Q: What does DFT (PBEsol) give for Ca4Si5Ge3 [R3m]?
A: The calculated band gap is 0.00 eV.

Q: What does DFT (PBEsol) give for the (010) surface of Mg2Zn2STe3 [Cm] (8.5 Å film)?
A: The calculated band gap is 2.23 eV.